Simulation summary

- Zn3BeTe4 (space group P-4m2): DFT-PBEsol static relative permittivity 11
- Sr4PBiO (space group I4mm): hybrid DFT (HSE06) min. optical phonon freq. at Γ (imag. as negative) 57.63 cm^-1
- Al6As5Sb (space group P3m1), -1.5% biaxial strain in the (0001) plane: DFT-PBEsol min. optical phonon freq. at Γ (imag. as negative) 37.81 cm^-1, average lattice thermal conductivity at room temperature 29.14 W/(m·K), lattice thermal conductivity κ⊥ (normal to c) at room temperature 33.69 W/(m·K), isotopically pure lattice thermal conductivity κ_pure at room temperature, averaged over x, y and z 29.29 W/(m·K)
- Sn2YCd (space group P4/mmm): DFT (LDA) formation energy per atom -0.5 eV/atom
- Fr4K2I5Br (space group C2/m): HSEsol (remark: doubtful: it includes the strain energy of another functional's geometry) Fr2KI3–Fr2KBr3 mixing energy (P-3m1 endmembers as reference) 1.708 meV/atom
- Al3AgY4 (space group Pmmm): rev-vdW-DF2 formation energy per atom -0.4 eV/atom
- InGaAsN (space group P3m1): hybrid DFT (HSE06) (remark: doubtful: it includes the strain energy of another functional's geometry) formation energy per atom 0.1 eV/atom
- Ru2La2GeSi (space group P4mm), 8 GPa: r2SCAN+SOC cell volume per atom 20 Å³/atom